Compound; Symmetry; Functional; Result
ZrTi3; P63/mmc; r2SCAN; net magnetic moment 0.00 μB per atom
CaCo5P3; Cmcm; r2SCAN; "shear modulus 99 GPa; Young's modulus 250 GPa"
Ti₃Mn₂O₈; Pmna, no. 53; HSE06; formation energy -2.81 eV per atom
NiMn₃P₂; Pmc2₁, no. 26; r2SCAN; volume 12.7 Å³ per atom
PdSrSb; P6̄m2, no. 187; r2SCAN; formation energy -1.01 eV per atom
(112)-oriented BeRe₂ surface; I4/mcm, no. 140; r2SCAN; work function 4.57 eV
SnZr₃O₈; P4̄3m, no. 215; evGW0 from r2SCAN; least direct gap by evGW0 6.36 eV
(101̄1)-oriented Co₃Mn₄ surface; R3̄, no. 148; r2SCAN; surface energy 2.45 J/m²